Q: What does r2SCAN+U give for Al3CrO6 [R3]?
A: The G is 152 GPa, the tensile modulus is 379 GPa, the Poisson's ratio σ is 0.25, the mass density is 4.31 g/cm3, the hydrostatic bulk modulus is 250 GPa and the Ranganathan–Ostoja-Starzewski anisotropy index is 0.13.

Q: What does r2SCAN+rVV10 give for BaSr2SnSe4 [Imma]?
A: The G is 26.6 GPa, the tensile modulus is 67.0 GPa, the Poisson's ratio σ is 0.26, the mass density is 4.98 g/cm3, the hydrostatic bulk modulus is 46.7 GPa and the Ranganathan–Ostoja-Starzewski anisotropy index is 1.3.

Task: estimate the r2SCAN result for Sc3NiZn8 [R3m].
Answer: G 52.6 GPa, tensile modulus 133 GPa, Poisson's ratio σ 0.26, mass density 6.37 g/cm3, hydrostatic bulk modulus 94.1 GPa and Ranganathan–Ostoja-Starzewski anisotropy index 0.10

Task: estimate the r2SCAN result for VRhIrZn [Pmm2].
Answer: G 89.3 GPa, tensile modulus 238 GPa, Poisson's ratio σ 0.33, mass density 12.6 g/cm3, hydrostatic bulk modulus 234 GPa and Ranganathan–Ostoja-Starzewski anisotropy index 1.3

Task: estimate the r2SCAN result for Ba3In2Al2 [C2/m].
Answer: G 17.6 GPa, tensile modulus 43.5 GPa, Poisson's ratio σ 0.24, mass density 4.50 g/cm3, hydrostatic bulk modulus 27.3 GPa and Ranganathan–Ostoja-Starzewski anisotropy index 0.84

Q: What does r2SCAN give for BaLa(BO3)2 [C2/c]?
A: The G is 20.1 GPa, the tensile modulus is 55.3 GPa, the Poisson's ratio σ is 0.38, the mass density is 4.47 g/cm3, the hydrostatic bulk modulus is 73.7 GPa and the Ranganathan–Ostoja-Starzewski anisotropy index is 3.1.

Task: estimate the r2SCAN result for Zr3Al2 [P4/mbm].
Answer: G 73.0 GPa, tensile modulus 180 GPa, Poisson's ratio σ 0.23, mass density 5.30 g/cm3, hydrostatic bulk modulus 111 GPa and Ranganathan–Ostoja-Starzewski anisotropy index 0.58
In experiments on Zr3Al2 (P42/mnm), the density is 5.34 g/cm³ (X-ray density).

Task: estimate the r2SCAN result for Sc5Si3 [P6_3/mcm].
Answer: G 76.7 GPa, tensile modulus 180 GPa, Poisson's ratio σ 0.18, mass density 3.27 g/cm3, hydrostatic bulk modulus 91.2 GPa and Ranganathan–Ostoja-Starzewski anisotropy index 0.08
When Sc5Si3 (P63/mcm) is measured, the density is 3.3 g/cm³ (Mn5Si3 type).

Task: estimate the r2SCAN+rVV10 result for BaMnS2 [Cmcm].
Answer: G 23.9 GPa, tensile modulus 62.2 GPa, Poisson's ratio σ 0.30, mass density 4.27 g/cm3, hydrostatic bulk modulus 50.0 GPa and Ranganathan–Ostoja-Starzewski anisotropy index 1.6
Measurements on BaMnS2 (SrZnO2 type, Pnma) find a density of 4.19 g/cm³ (X-ray diffraction).

Q: What does r2SCAN+U give for BaCaCrF7 [P2/c]?
A: The G is 28.1 GPa, the tensile modulus is 73.7 GPa, the Poisson's ratio σ is 0.31, the mass density is 4.31 g/cm3, the hydrostatic bulk modulus is 64.6 GPa and the Ranganathan–Ostoja-Starzewski anisotropy index is 0.46.

Q: What does r2SCAN+rVV10 give for Ca6Se5S [C2/m]?
A: The G is 38.3 GPa, the tensile modulus is 93.3 GPa, the Poisson's ratio σ is 0.22, the mass density is 3.65 g/cm3, the hydrostatic bulk modulus is 55.2 GPa and the Ranganathan–Ostoja-Starzewski anisotropy index is 0.37.

Task: estimate the r2SCAN result for Ac(HF)(BF4)2F [P2_1/m].
Answer: G 13.9 GPa, tensile modulus 36.2 GPa, Poisson's ratio σ 0.31, mass density 3.86 g/cm3, hydrostatic bulk modulus 30.3 GPa and Ranganathan–Ostoja-Starzewski anisotropy index 2.2